Simulation summary

| Compound | Symmetry | Functional | Density of states within about 0.4 eV of the Fermi level [states/eV per atom] |
|---|---|---|---|
| cubic ordered Ti₃Al₀.₂₅In₀.₇₅N | No. 229 | PBE | 1.025 |